Simulation summary

PBE predicts that β-Ge$_3$N$_4$ (starting from the P63 structure) (remark: doubtful: it includes the strain energy of another functional's geometry) has a relative energy vs. the P63/m polymorph of -0.04 meV per atom.
PBEsol predicts that spinel Si$_3$N$_4$ has a relative energy vs. the P63/m polymorph of 78.20 meV per atom.